- a-In–Ga–Zn–O with cation ratio In:Ga:Zn = 4:1:1, O atom (bonded to 3 In and 1 Zn; to 2 In and 1 Zn without the defect; 3.03 Å from the defect) at an O vacancy (charge +2; the missing O was bonded to 3 In and 1 Zn; nearest metals In at 2.4 Å, In at 2.6 Å, Zn at 2.6 Å, In at 2.7 Å and In at 3.3 Å): HSE06 on r2SCAN geometries (remark: such values missed their lab check; a learned potential made the glass) C_Q(¹⁷O) -1.89 MHz